Calculated properties

Formula & Symmetry & System & Theory & Result \\
\hline
rhombohedral Hg5Mg2S7 & R3m, no. 160 & - & HSE06 & lattice constant a 4.143 angstrom; unit cell dimension c 70.64 angstrom; density ρ 6.053 g cm⁻³; average nearest-neighbor distance 2.516 angstrom; distance from magnesium to the closest atom in its first coordination shell 2.453 angstrom; distance from magnesium to the furthest atom in its first coordination sphere 2.490 angstrom \\
tetragonal WTa2HfO10 & P4, no. 75 & same cell size and shape as HfV2WO10 & r2SCAN & computed direct band gap 2.245 eV \\